Simulation summary

Task: estimate the r²SCAN result for the (11-3) face of Li-Cu compound Li3Cu8 (No. 2).
Answer: work function 3.79 eV

Q: What does r²SCAN give for the (10-12) surface of V2AlN (P63/mmc)?
A: The work function is 3.85 eV.

Q: What does r²SCAN+rVV10 give for the (111) surface of ThSnSe (P4/nmm)?
A: The work function is 3.28 eV.

Q: What does r²SCAN give for the (017) surface of Sr3Zn4Ge4 (Immm)?
A: The work function is 3.59 eV.

Task: estimate the r²SCAN result for the (001) face of copper gallium telluride (CuGa2Te4) (No. 121).
Answer: work function 4.42 eV

Task: estimate the r²SCAN+rVV10 result for the (401) face of tantalum palladium telluride (Ta4Pd3Te16) (No. 12).
Answer: work function 4.86 eV

Task: estimate the r²SCAN result for the (112) surface of TaFeP (Pnma) (no spin).
Answer: work function 4.40 eV

Task: estimate the r²SCAN result for the (110) surface of ZrTi3As2 (I4mm).
Answer: work function 3.76 eV

Task: estimate the r²SCAN result for the (311) face of scandium iridium boride (Sc2Ir6B) (No. 225).
Answer: work function 4.47 eV

Task: estimate the r²SCAN+rVV10 result for the (231) face of Cr-Au compound CrAu4 (No. 87).
Answer: work function 5.01 eV

Q: What does r²SCAN give for the (11-22) surface of Zr3Ta2Ga3 (P63/mcm)?
A: The work function is 3.93 eV.

Task: estimate the r²SCAN result for the (013) face of hafnium platinum silicide (HfPtSi) (No. 62).
Answer: work function 4.36 eV

Q: What does r²SCAN give for the (331) face of Ni-Ti-Sn compound Ni2TiSn (No. 225) (no spin)?
A: The work function is 4.55 eV.

Task: estimate the DFT-LDA result for the (11-22) surface of Hf5NiSn3 (P63/mcm) (no spin).
Answer: work function 4.20 eV

Q: What does r²SCAN give for the (10-14) face of scandium tantalum carbide (ScTaC2) (No. 166)?
A: The work function is 4.19 eV.

Q: What does r²SCAN give for the (001) face of Ti-Pt compound Ti2Pt3 (No. 63)?
A: The work function is 4.55 eV.